DFT results

## a-InGaZnO4 at a low density of 4.75 g/cm³, O atom (bonded to 2 Ga and 1 Zn at 1.83 to 1.99 Å) (the higher in coupling of 2 such), defect-free, melt-quenched sample 4
r²SCAN results
remark: such values missed their lab check; a learned potential made the glass
¹⁷O quadrupole coupling constant (C_Q): 5.17 MHz
EFG tensor asymmetry: 0.82